crystal & space group & theory & result \\
\hline
TiRuRh2 intermetallic & P4/mmm & PBEsol & cell volume per atom 14 A^3/atom \\
Sr4ZnIn & P4/mmm & r2SCAN & lattice constant a 4.011 Å; cell parameter along the c axis 14.57 Å; density 3.761 g/cm^3; average nearest-neighbor distance ⟨d_NN⟩ 3.433 Å; minimum first-shell coordination distance d_min of Zn 3.382 Å; maximum distance from Zn to its first-shell neighbors 3.382 Å \\
TaNbAu2 intermetallic & P4/mmm & HSE06 & theoretical band gap 0.0 eV \\
lithium caesium sulphate (CsLiSO4) & F-43m & SevenNet-0 (machine-learned potential) & compression modulus 37 GPa \\